With r²SCAN+rVV10, we obtain for RbGeSbS4 [P21/c, No. 14] a nearest neighbours (Ge–S) of 2.16 Å, a nearest neighbours (Sb–S) of 2.50 Å and a nearest neighbours (Rb–S) of 3.27 Å. With r2SCAN meta-GGA, we obtain for HfV5Ga6 [Cmmm, No. 65] a nearest neighbours (V–V) of 2.57 Å, a nearest neighbours (V–Ga) of 2.68 Å and a nearest neighbours (Hf–Ga) of 2.80 Å. With r2SCAN meta-GGA, we obtain for Ti3Fe8Al [P3m1, No. 156] a nearest neighbours (Fe–Fe) of 2.36 Å, a nearest neighbours (Ti–Fe) of 2.76 Å and a nearest neighbours (Fe–Al) of 2.79 Å. Calculations on Re2O4Cl5 [P-1, No. 2] with r²SCAN+rVV10 yield a nearest neighbours (Re–O) of 1.66 Å and a nearest neighbours (Re–Cl) of 2.20 Å. With r2SCAN meta-GGA, we obtain for Zr3ZnAl3Ge2 [P-62m, No. 189] a nearest neighbours (Zn–Al) of 2.58 Å, a nearest neighbours (Al–Ge) of 2.61 Å and a nearest neighbours (Zr–Zn) of 2.70 Å. Calculations on C28H28MnN6O12 [P-1] with r²SCAN+rVV10 yield a nearest neighbours (H–O) of 0.98 Å, a nearest neighbours (N–H) of 1.05 Å, a nearest neighbours (H–C) of 1.08 Å, a nearest neighbours (C–O) of 1.24 Å, a nearest neighbours (N–C) of 1.33 Å and a nearest neighbours (C–C) of 1.39 Å. Calculations on Sr2In2Bi2Sb [C2/m, No. 12] with r²SCAN+rVV10 yield a nearest neighbours (In–Sb) of 2.84 Å, a nearest neighbours (In–Bi) of 3.17 Å and a nearest neighbours (Sr–Sb) of 3.22 Å. Calculations on Pr5NiPb3 [P63/mcm, No. 193] with r2SCAN meta-GGA yield a nearest neighbours (Pr–Ni) of 2.88 Å and a nearest neighbours (Pr–Pb) of 3.31 Å. Calculations on Sc2Ni2Ga [Cmmm, No. 65] with r2SCAN meta-GGA yield a nearest neighbours (Ni–Ni) of 2.37 Å, a nearest neighbours (Ni–Ga) of 2.52 Å and a nearest neighbours (Sc–Ni) of 2.61 Å. Calculations on InTiSbO6 [P-31c, No. 163] with r2SCAN meta-GGA yield a nearest neighbours (Ti–O) of 1.96 Å, a nearest neighbours (Sb–O) of 1.98 Å and a nearest neighbours (In–O) of 2.20 Å. With r2SCAN meta-GGA, we obtain for BaAgGaSn2 [I-4m2, No. 119] a nearest neighbours (Ag–Sn) of 2.82 Å, a nearest neighbours (Ga–Sn) of 2.82 Å and a nearest neighbours (Ba–Ag) of 3.75 Å. Calculations on CaCr2Al20 [Fd-3m] with r2SCAN meta-GGA yield a nearest neighbours (Cr–Al) of 2.55 Å, a nearest neighbours (Al–Al) of 2.70 Å and a nearest neighbours (Ca–Al) of 3.11 Å. Calculations on laurionite-type lead hydroxyiodide with r2SCAN meta-GGA yield a nearest neighbours (O–H) of 0.97 Å, a nearest neighbours (Pb–O) of 2.38 Å and a nearest neighbours (H–I) of 3.06 Å. With r²SCAN+rVV10, we obtain for C35H27N3O2 [C2, No. 5] a nearest neighbours (C–H) of 1.08 Å, a nearest neighbours (C–N) of 1.27 Å, a nearest neighbours (C–O) of 1.36 Å and a nearest neighbours (C–C) of 1.39 Å. With r²SCAN+U, we obtain for SrMn4O8 [R-3m, No. 166] a nearest neighbours (Mn–O) of 1.91 Å and a nearest neighbours (Sr–O) of 2.52 Å. Calculations on La4Co3CrO12 [P-1, No. 2] with r²SCAN+U yield a nearest neighbours (Co–O) of 1.92 Å, a nearest neighbours (Cr–O) of 1.97 Å and a nearest neighbours (La–O) of 2.41 Å. Calculations on CaV2O5 [Cmcm] with r²SCAN+U yield a nearest neighbours (V–O) of 1.62 Å and a nearest neighbours (Ca–O) of 2.24 Å. With r²SCAN+rVV10, we obtain for CsLi2ICl2 [P21/m, No. 11] a nearest neighbours (Li–Cl) of 2.27 Å, a nearest neighbours (Li–I) of 2.80 Å and a nearest neighbours (Cs–Cl) of 3.46 Å. Calculations on Rb2TaSCl5 [I4mm, No. 107] with r²SCAN+rVV10 yield a nearest neighbours (Ta–S) of 2.20 Å, a nearest neighbours (Ta–Cl) of 2.40 Å and a nearest neighbours (Rb–S) of 3.47 Å. Calculations on PdPtCuAg [R3m] with r2SCAN meta-GGA yield a nearest neighbours (Pd–Cu) of 2.62 Å, a nearest neighbours (Pt–Cu) of 2.63 Å and a nearest neighbours (Ag–Ag) of 2.76 Å. With r2SCAN meta-GGA, we obtain for CaPd4SnP2 [P4/mmm] a nearest neighbours (P–P) of 2.21 Å, a nearest neighbours (Pd–P) of 2.42 Å, a nearest neighbours (Pd–Sn) of 2.69 Å and a nearest neighbours (Ca–Pd) of 3.11 Å. Calculations on Tl5PaS5 [C2/m, No. 12] with r²SCAN+rVV10 yield a nearest neighbours (Pa–S) of 2.57 Å and a nearest neighbours (Tl–S) of 2.92 Å. Calculations on HgNbBr6 [C2/m, No. 12] with r²SCAN+rVV10 yield a nearest neighbours (Nb–Br) of 2.50 Å and a nearest neighbours (Hg–Br) of 2.75 Å. With r2SCAN meta-GGA, we obtain for Hf2Ta2C3 [C2/m, No. 12] a nearest neighbours (Ta–C) of 2.16 Å and a nearest neighbours (Hf–C) of 2.22 Å.